First-principles data

| Formula | Symmetry | Method | Electron density-of-states effective mass [m₀] | Conduction-band effective DOS at 300 K [cm⁻³] | Energy difference between the first and second conduction bands [eV] | mh* [m₀] | Valence-band density-of-states effective mass [m₀] | Valence band effective density of states Nv at 300 K [cm⁻³] |
|---|---|---|---|---|---|---|---|---|
| AlCs3As2 | P21/c | r2SCAN+rVV10 | 0.31 | 4.3e+18 | 0.41 | 7.2 | 5.9 | 3.6e+20 |